| Formula | Symmetry | Functional | Absorption cross section per unit volume of a small sphere in water from 400 to 700 nm [μm²/μm³] | Absorption cross section per unit volume of a small sphere in water from 700 to 1350 nm [μm²/μm³] |
|---|---|---|---|---|
| InW3Te3 | P6_3/m, No. 176 | r²SCAN+rVV10 | 7.0 | 1.2 |
| Y3CuS | Pnma | r2SCAN | 26 | 6.7 |
| Ni3Cu3Zn2 | Pmmm, No. 47 | r2SCAN | 17 | 4.4 |
| Sc4Pt2Au | R-3m, No. 166 | r2SCAN | 26 | 6.1 |